Calculated properties

| compound | symmetry | system | theory | remark | result |
|---|---|---|---|---|---|
| freestanding (101)-oriented tetragonal Hf₀.₅Zr₀.₅O₂ (P42/nmc) thin film with a thickness of 6 cation layers | - | indexed on a 3.6 × 3.6 × 5.2 Å cell, Hf and Zr in alternate planes, bare, doped with 1 La for Hf and 1 F for O per 45 Å² cell, dopants in the second cation layer | PBEsol on r²SCAN+rVV10 geometries | the same calculation in r2SCAN+rVV10 missed its lab check; includes a move of the F to the surface; the doped film is only metastable with the dopants in the middle | segregation energy E_seg relative to the centre of the film (negative if favourable) -0.286 eV per La |
| gas-phase dissociative electron attachment e⁻ + La(NH2)(NMe2)2 → La(NH2)(NMe2)⁻ + NMe2 | - | - | PBE0-D3(BJ)//ωB97X-D3(BJ) | not checked against measurements | 0 K thermochemical threshold energy 2.80 eV |
| cubic scandia | - | vacancy-mediated calcium diffusion on the scandium sublattice, path: the lowest for long-range travel, charge -4 | r²SCAN | the pair may not be bound; a rival form or path lies close; not checked against measurements | lowest principal value of the elastic dipole difference, saddle point minus orientation-averaged ground state (positive = expansive) -7.9 eV; middle principal value of the elastic dipole difference between the transition state and the orientational average of the ground state, positive for expansion 3.9 eV; highest principal value of the activation elastic dipole tensor (saddle point minus orientation-averaged ground state, positive for expansion) 6.5 eV |
| reaction Ni(Me-amd)2* → Ni(Me-amd)* + Me-amd* on Al/Ni-terminated NiAl(110) precovered with 1.8 CH3CH(CH2)CH3 per nm² | - | 1.64 nm² cell, Me-amd: N,N'-dimethylacetamidinate | harmonic transition-state theory on optB88-vdW//rev-vdW-DF2 | the same calculation in rev-vdW-DF2 missed its lab check on clean surfaces' barriers; may be too fast, as any rise to the separated fragments isn't counted | log10 k_fwd (s⁻¹) at 200 °C 5.2; log10 k_fwd (s⁻¹) at 300 °C 6.8; log10 k_fwd (s⁻¹) at 400 °C 7.9; log10 of the reactive uptake coefficient at 300 °C, excluding site blocking by the layer 0.0 |
| the gas-phase dissociative ionization e⁻ + GeH2(NMe2)2 → GeH(NMe2)2 + H⁺ + 2 e⁻ | - | - | CCSD(T)//ωB97X-D3(BJ) | not checked against measurements | 0 K thermochemical threshold energy 17.07 eV |
| the reaction Si3H8* → SiH3SiH2SiH2* + H* on Ru/Si-terminated CsCl-type RuSi(110) precovered with 12.3 F per nm² | - | 0.97 nm² cell | harmonic transition-state theory on optB88-vdW//rev-vdW-DF2 | the same calculation in rev-vdW-DF2 missed its lab check on clean surfaces' barriers; the surface itself rearranges; the layer rearranges into a lower form than its reference; an adsorbed state may be short-lived; it may split as it lands; the layer has a lower arrangement that the search missed; counts from the reactant's rearranged layer; may include a further rebuilding of the surface | log10 k_fwd (s⁻¹) at 200 °C 7.5; log10 k_fwd (s⁻¹) at 300 °C 8.1; log10 k_fwd (s⁻¹) at 400 °C 8.5 |
| monoclinic zirconium dioxide | P2₁/c | F_O-La_Zr, charge +1, spin 1/2, on the O site with 3 Zr at a mean 2.09 Å, about C1 symmetry, nucleus: Zr with 7 O at 2.03 to 2.32 Å, 3.95 Å from the atom with the most spin | PBEsol on HSE06 geometries | a lower, rearranged state exists | CQ(⁹¹Zr) 23.9 MHz; spin density integrated over the atom's Voronoi cell 0.006 electrons |
| a-SiO₂/a-InGaZnO₄ stack (model 2) | - | interstitial H (charge +1; 2.8 Å into the amorphous SiO2 from the interface; nearest its centre are H at 0.0 Å, O at 1.0 Å and Si at 2.3 Å) in a stack | PBEsol on HSE06 geometries | atoms' shifts narrowly missed their lab check; one small model of the interface | change in O 1s binding energy on introducing the defect (initial-state model, single-atom value, 2nd highest among 3 kinds of site 3.1 Å from the defect centre) 0.60 eV; initial-state O 1s core-level shift (CLS) in binding energy due to the defect for a single atom at 3.1 Å from its centre (highest in value of 3 inequivalent sites there) 0.85 eV; initial-state O 1s XPS shift produced by the defect at a single atomic site 3.3 Å from its center 0.50 eV; initial-state O 1s XPS shift produced by the defect at a single atomic site 3.4 Å from its center 0.78 eV; initial-state Si 2p XPS shift produced by the defect at a single atomic site 3.4 Å from its center 0.56 eV; initial-state Si 2p XPS shift produced by the defect at a single atomic site 3.6 Å from its center 0.41 eV |
| α-cristobalite SiO₂(101) with a single-silanol density of 4.9 nm⁻² | - | band of the umbrella of CH3 bonded to O (one mode per cell) at the reacting site after the step O-H* + SiMe3(OMe) → O-SiMe2(OMe)* + CH4, 1.6 nm² cell | PBEsol | not checked against measurements; the product may have lower forms; rough, from few k-points | absolute IR intensity A per cell (E ∥ surface, both directions summed) 0.2 km/mol |
| H_i near HfO₂/In-terminated InP(001) | - | 4.5 Å into the InP from interface 2, the lower cation-terminated (001) face of InP against HfO2, bonded to 1 H at charge +1, bonded to 1 In at charge -1 | HSE06 | one site in one model; the defect moves or rebonds away from this site; its depth differs with its charge; this method missed its lab check | U_eff = E(q+1) + E(q−1) − 2E(q) at q = 0 -2.10 eV |
| wurtzite AlN | P63mc | Sc on Al's site next to Ti on Al's site, charge +1, atom: Ti with 4 N at 1.90 to 1.94 Å, part of the defect | r²SCAN | - | ground-state Bader charge of Ti 1.99 e |
| a Si vacancy near the interface of nitrided SiO2 on Si(110) | - | 2.7 Å into the Si from interface 1, at a site bonded to 4 Si | HSE06 | one site in one model; one charge is only metastable; a nearby site is lower; a lower state of another sort isn't counted; includes a wider rearrangement of the stack; its rebonding leaves an atom further out short of a bond; not converged with the cell's size; this method missed its lab check | vertical charge transition level above the Si VBM (charge +2 → +1) 0.26 eV; E_relax after vertical transition (+2 → +1) 0.36 eV; mass-weighted displacement ΔQ between charge states +2 and +1 3.1 amu^½ Å |